Calculated properties

GFN1-xTB (tight binding) predicts that GeSi2N4 (Pm) (-1% uniaxial strain along [001]) has a hole effective mass (harmonic mean over directions) of 1.995 m_e, a strain energy E_s of 0.685 meV atom⁻¹ and a uniaxial tensile stress (negative in compression) of -1.845 GPa.